Simulation summary

amorphous SiO2 surface model (OH coverage = 4.1 nm⁻²), band of the antisymmetric deformation of CH3 bonded to Si (4 modes per cell) at the reacting site after the step O-H* + SiMe3(OEt) → O-SiMe2(OEt)* + CH4, A_cell = 1.5 nm² by PBEsol (remark: not checked against measurements; one small patch, and a learned potential made the glass; the product may have lower forms; rough, from few k-points) => in-plane infrared intensity Ix + Iy per cell 12 km/mol